Simulation summary

GGA-PBEsol gives Ag1 Al3 As1 P1 Te2 (space group #24) a hole mass (harmonic mean over directions) of 0.623 m_e and an energy of mixing from AgAl3As2Te2 and AgAl3P2Te2 in the P-4m2 structure of 0.501 meV/atom.

r²SCAN gives Cd6S5Te (space group C2) a hole mass (harmonic mean over directions) of 0.344 m_e.

GGA-PBEsol predicts that rhombohedral BiAlO3 (space group R3c) has a hole mass (harmonic mean over directions) of 1.579 m_e.

r2SCAN+rVV10 predicts that Au1 Br6 Cs2 Cu1 (space group #139) has a hole mass (harmonic mean over directions) of 0.467 m_e.